We ran r2SCAN+rVV10 on Pt2Bi2Te (P21/m) and found that its hyperbolic bandwidth is 0.00 eV and its average interband dielectric loss factor ε″ over the 800–2500 nm band is 46.